DFT results

According to DD-RSH-CAM, as a correction to r²SCAN+rVV10, a (110)-oriented Sr8Bi5I surface (I-4, #82) has an ionisation energy (DD-RSH-CAM) of 3.71 eV and a depth of the DD-RSH-CAM conduction band minimum below the vacuum level of 2.42 eV.